First-principles data

Within r²SCAN, HfZrN2 in Pmmn (+2% biaxial strain in the (001) plane) is found to have a computed energy band gap of 0.00 eV.
Within HSE06, ilmenite-type MnGeO3 in R-3 (at 5 GPa) is found to have a computed energy band gap of 3.67 eV.
WMo3Te8 in Pmm2, #25 (under biaxial strain of +0.8% in the (010) plane) was studied in r2SCAN+rVV10 (remark: doubtful), where its electron effective mass m* equals 0.51 m₀.
Within PBE+D3(BJ), CdTeMoO6 in P-421m (+2.4% biaxial strain in the (001) plane, other dimensions held) is found to have a computed min. direct gap of 3.280 eV. Experimentally, unstrained CdTeMoO6 (tetragonal, P-421m) has a band gap of 3.59 eV.